- CdZnSb3I (Cc, #9): LDA minimum nearest-neighbour distance 2.618 Å
- CdSnO3 (C2/m): GGA-PBE minimum nearest-neighbour distance 2.023 Å
- Mg3Zn2O5 (C2/m, #12): r²SCAN minimum nearest-neighbour distance 2.097 Å
- GST-225 (Cm, #8): r²SCAN minimum nearest-neighbour distance 2.711 Å
- Ga6PAs5 (Cm, #8): GGA-PBE minimum nearest-neighbour distance 2.404 Å
- Cu3In2AlO6 (C2/m, #12): GGA-PBE minimum nearest-neighbour distance 1.860 Å
- wolframite-type scandium tantalate: GGA-PBE minimum nearest-neighbour distance 1.909 Å
- GeSiO4 (C2, #5): GGA-PBEsol minimum nearest-neighbour distance 1.635 Å
- Fe4Co (C2/m): GGA-PBEsol minimum nearest-neighbour distance 2.412 Å
- HfTiO4 (P21/m): GGA-PBE minimum nearest-neighbour distance 1.751 Å
- Pt4InSb (C2/m, #12): GGA-PBEsol minimum nearest-neighbour distance 2.662 Å
- Al2B2As3Sb (Cm, #8): GGA-PBEsol minimum nearest-neighbour distance 2.088 Å